Simulation summary

Calculations on KCu(CO3)F [Pmc2_1, orthorhombic] with r2SCAN yield an elastic constant (C44) of 36.2 GPa, an elastic constant (C55) of 18.8 GPa and an elastic constant (C66) of 15.5 GPa.
Calculations on CoHf3Se6 [R-3, rhombohedral] with r2SCAN yield an elastic constant (C15) of -9.4 GPa.
With r2SCAN, we obtain for CaSnS3 [R-3, rhombohedral] an elastic constant (C11) of 107 GPa, an elastic constant (C12) of 55.4 GPa, an elastic constant (C13) of 40.6 GPa, an elastic constant (C33) of 88.1 GPa, an elastic constant (C44) of 27.3 GPa and an elastic constant (C14) of -1.0 GPa.
Calculations on double perovskite LiSm2OsO6 with r2SCAN yield an elastic constant (C44) of 93.1 GPa, an elastic constant (C55) of 69.2 GPa, an elastic constant (C66) of 62.8 GPa, an elastic constant (C15) of 3.9 GPa, an elastic constant (C25) of -1.6 GPa and an elastic constant (C35) of -3.2 GPa.
Calculations on SrLaO2I [Cmcm] with r2SCAN+rVV10 yield an elastic constant (C11) of 104 GPa, an elastic constant (C12) of 19.5 GPa, an elastic constant (C13) of 21.0 GPa, an elastic constant (C22) of 48.8 GPa, an elastic constant (C23) of 20.1 GPa and an elastic constant (C33) of 110 GPa.
Calculations on Ba3MoO6 [C2/m, monoclinic] with r2SCAN yield an elastic constant (C44) of 36.3 GPa, an elastic constant (C55) of 44.1 GPa, an elastic constant (C66) of 7.8 GPa, an elastic constant (C15) of 7.8 GPa, an elastic constant (C25) of -10.6 GPa and an elastic constant (C35) of -19.6 GPa.
With r2SCAN+rVV10, we obtain for La2MnScSe6 [P21/c] an elastic constant (C11) of 76.8 GPa, an elastic constant (C12) of 50.4 GPa, an elastic constant (C13) of 49.0 GPa, an elastic constant (C22) of 111 GPa, an elastic constant (C23) of 49.0 GPa and an elastic constant (C33) of 117 GPa.
Calculations on A15 tungsten with r2SCAN yield an elastic constant (C11) of 629 GPa, an elastic constant (C12) of 159 GPa and an elastic constant (C44) of 103 GPa.
With r2SCAN, we obtain for TiPdBi [I4/mmm, tetragonal] an elastic constant (C11) of 113 GPa, an elastic constant (C12) of 100 GPa, an elastic constant (C13) of 58.6 GPa, an elastic constant (C33) of 144 GPa, an elastic constant (C44) of 27.8 GPa and an elastic constant (C66) of 58.4 GPa.
With r2SCAN, we obtain for Ru4Al13 [C2/m, monoclinic] an elastic constant (C46) of 2.5 GPa.
With r2SCAN, we obtain for CuMgGe2O6 [C2/c, monoclinic] (remark: elastically unstable) an elastic constant (C44) of 69.4 GPa, an elastic constant (C55) of 71.4 GPa, an elastic constant (C66) of 6.9 GPa, an elastic constant (C15) of 28.9 GPa, an elastic constant (C25) of 25.5 GPa and an elastic constant (C35) of 11.2 GPa.
With r2SCAN, we obtain for TaFeRuPt [Pmmm, orthorhombic] an elastic constant (C44) of 157 GPa, an elastic constant (C55) of 145 GPa and an elastic constant (C66) of 155 GPa.